| formula | symmetry | system | method | remark | result |
|---|---|---|---|---|---|
| Hf-Co-Al compound HfCoAl2 | - | (001)-cut slab, about 13 Å thick (on the ordered crystal's own axes) | HSE06 hybrid DFT | - | mean density of states in a window of roughly ±0.2 eV centred on E_F 0.218 states/eV per atom |
| Zr4CuC2N | No. 166 | - | DFT-LDA | - | mean density of states in a window of roughly ±0.2 eV centred on E_F 0.614 states/eV per atom |
| hafnium nickel arsenide (HfNi2As2) | No. 164 | (11-20) surface plane, 3.9 Å film | vdW-DF-C09 | - | mean density of states in a window of roughly ±0.2 eV centred on E_F 0.757 states/eV per atom |
| Ti3InN | C2/m | - | r2SCAN meta-GGA | - | mean density of states in a window of roughly ±0.2 eV centred on E_F 0.616 states/eV per atom |
| manganese antimonide (Mn3Sb2) | No. 166 | (10-11) surface plane, 17.9 Å film | DFT (PBEsol) | doubtful | mean density of states in a window of roughly ±0.2 eV centred on E_F 0.572 states/eV per atom; spin polarization P close to the Fermi level 11.10 %; highest spin moment of any atom 2.606 Bohr magnetons |
| Ni-Cu-Al compound NiCu5Al4 | No. 8 | (010) surface plane, 6.1 Å film | HSE06 hybrid DFT | doubtful | mean density of states in a window of roughly ±0.2 eV centred on E_F 0.396 states/eV per atom |
| W-Mo-Ni compound W3Mo2Ni | No. 38 | (110) surface plane, 7.8 Å film | HSE06 hybrid DFT | - | mean density of states in a window of roughly ±0.2 eV centred on E_F 0.615 states/eV per atom |
| Ti-Co compound TiCo3 | No. 194 | (10-10) surface plane, 10.9 Å film | r²SCAN+rVV10 | doubtful | mean density of states in a window of roughly ±0.2 eV centred on E_F 0.892 states/eV per atom; spin polarization P close to the Fermi level -59.74 %; highest spin moment of any atom 1.793 Bohr magnetons |
| Zr-Au compound Zr3Au | No. 123 | (110) surface plane, 4.5 Å film | HSE06 hybrid DFT | - | mean density of states in a window of roughly ±0.2 eV centred on E_F 0.822 states/eV per atom |
| Sc3AsS2 | P-3m1 | (10-10) surface, 12.9 Å film | optB86b-vdW | - | mean density of states in a window of roughly ±0.2 eV centred on E_F 0.513 states/eV per atom |
| BaMg2AuAg | I4mm | (100) surface, 8.9 Å film | mBEEF | - | mean density of states in a window of roughly ±0.2 eV centred on E_F 0.580 states/eV per atom |
| nickel boride (Ni2B) | No. 225 | (311) surface plane, 8.7 Å film | r2SCAN meta-GGA | - | mean density of states in a window of roughly ±0.2 eV centred on E_F 0.403 states/eV per atom |
| neodymium nickel antimonide (NdNi2Sb2) | No. 129 | - | HSE06 hybrid DFT | - | mean density of states in a window of roughly ±0.2 eV centred on E_F 1.007 states/eV per atom; spin polarization P close to the Fermi level 61.91 %; highest spin moment of any atom 3.442 Bohr magnetons |
| V-Pt-Ni compound V5Pt4Ni | No. 123 | (101) surface plane, 7.9 Å film | r2SCAN meta-GGA | - | mean density of states in a window of roughly ±0.2 eV centred on E_F 1.064 states/eV per atom |
| strontium palladium silver arsenide (SrPdAgAs2) | No. 129 | (100) surface plane, 6.6 Å film | MS-B86bl | - | mean density of states in a window of roughly ±0.2 eV centred on E_F 0.652 states/eV per atom |
| Y-Sc-Ga compound YScGa | No. 129 | (100) surface plane, 10.6 Å film | DFT (PBEsol) | - | mean density of states in a window of roughly ±0.2 eV centred on E_F 1.758 states/eV per atom |
| yttrium aluminum silicide (Y2Al3Si2) | No. 12 | (001) surface plane, 6.4 Å film | r²SCAN+SOC | - | mean density of states in a window of roughly ±0.2 eV centred on E_F 0.284 states/eV per atom |
| Ca-Pt-Al compound CaPtAl2 | - | (11-20)-cut slab, about 9 Å thick (on the ordered crystal's own axes), with Mg for the outermost Al | DFT (PBEsol) | - | mean density of states in a window of roughly ±0.2 eV centred on E_F 0.570 states/eV per atom |
| La4GeSb | - | (001)-cut slab, about 9 Å thick (on the ordered crystal's own axes), with As for the outermost Sb | DFT-LDA | - | mean density of states in a window of roughly ±0.2 eV centred on E_F 1.553 states/eV per atom |
| Hf6Zr2N | Fm-3m | (111) surface, 20.6 Å film | r2SCAN meta-GGA | - | mean density of states in a window of roughly ±0.2 eV centred on E_F 1.106 states/eV per atom |
| Mg6AuBi2 | P-62m | (10-10) surface, 13.2 Å film | DFT (PBEsol) | - | mean density of states in a window of roughly ±0.2 eV centred on E_F 0.188 states/eV per atom |
| (11-20) V4AuSiC2 surface | No. 187 | 5.8 Å film | HSE06 hybrid DFT | - | mean density of states in a window of roughly ±0.2 eV centred on E_F 0.530 states/eV per atom |
| V-W-Ru compound V4WRu | - | (110)-cut slab, about 8 Å thick, with Os for the outermost Ru | DFT (PBEsol) | - | mean density of states in a window of roughly ±0.2 eV centred on E_F 0.962 states/eV per atom |
| Mn-Pd-In compound MnPd2In | No. 225 | (110) surface plane, 4.5 Å film | AM05 | doubtful | mean density of states in a window of roughly ±0.2 eV centred on E_F 0.568 states/eV per atom |
| TiV | P4/nmm | (001) surface, 19.3 Å film | HISS | - | mean density of states in a window of roughly ±0.2 eV centred on E_F 1.053 states/eV per atom |
| Nb-Ru compound NbRu5 | No. 65 | (100) surface plane, 7.6 Å film | optB86b-vdW | doubtful: the average over energy may be far from the value at the Fermi level itself, and can even change the other way | mean density of states in a window of roughly ±0.2 eV centred on E_F 1.427 states/eV per atom |
| ThSb | Pm-3m | (110) surface, 16.2 Å film | r2SCAN meta-GGA | - | mean density of states in a window of roughly ±0.2 eV centred on E_F 0.956 states/eV per atom |
| Au6Sn2Bi | C2/c | (001) surface, 3.5 Å film | HSE06 hybrid DFT | - | mean density of states in a window of roughly ±0.2 eV centred on E_F 0.404 states/eV per atom |
| Y-Rh-Sn compound Y3Rh2Sn | - | (101)-cut slab, about 10 Å thick (on the ordered crystal's own axes), with Co for the outermost Rh | mBEEF | - | mean density of states in a window of roughly ±0.2 eV centred on E_F 0.619 states/eV per atom |
| Fe-Ir-Pd compound FeIr2Pd | No. 166 | (11-20) surface plane, 8.1 Å film | vdW-DF | - | mean density of states in a window of roughly ±0.2 eV centred on E_F 1.186 states/eV per atom; spin polarization P close to the Fermi level 2.11 %; highest spin moment of any atom 2.922 Bohr magnetons |
| Cu-In compound Cu3In | No. 139 | (100) surface plane, 3.8 Å film | r2SCAN meta-GGA | doubtful | mean density of states in a window of roughly ±0.2 eV centred on E_F 0.363 states/eV per atom |
| Ti-Ta-In compound Ti3TaIn2 | No. 123 | (110) surface plane, 7.0 Å film | WC | - | mean density of states in a window of roughly ±0.2 eV centred on E_F 1.376 states/eV per atom |